crystal & functional & result \\
\hline
hexagonal CdS(0001)A/rhombohedral Ga$_2$O$_3$(0001) & r2SCAN+rVV10 with HSE06 band edges & barrier height for holes going from CdS to Ga$_2$O$_3$ 1.46 eV; barrier height for electrons going from Ga$_2$O$_3$ to CdS -0.980 eV \\
LaOF(001)/AlSb(100) & r2SCAN+rVV10 with HSE06 band edges & barrier height for holes going from LaOF to AlSb -3.28 eV; barrier height for electrons going from AlSb to LaOF 1.56 eV \\
Rb$_2$PtS$_2$(011)/BeSe(111)A, lattice match 3 & r2SCAN+rVV10 with HSE06 band edges & barrier height for holes going from Rb$_2$PtS$_2$ to BeSe -0.733 eV; barrier height for electrons going from BeSe to Rb$_2$PtS$_2$ -1.66 eV \\
BP(110)/AlGaAs$_2$(112) [zincblende (110)] & r2SCAN+rVV10 with HSE06 band edges & barrier height for holes going from BP to AlGaAs$_2$ 0.116 eV; barrier height for electrons going from AlGaAs$_2$ to BP 0.317 eV \\